First-principles data

1. monoclinic NaCuSbTe$_{3}$ (P2$_{1}$/m, no. 11): r2SCAN+rVV10 DOS at E$_{F}$ 0.40 per eV per atom
2. monoclinic intermetallic NbFe$_{2}$Pd$_{6}$ (C2/m, no. 12): DFT (r2SCAN) DOS at E$_{F}$ 0.64 per eV per atom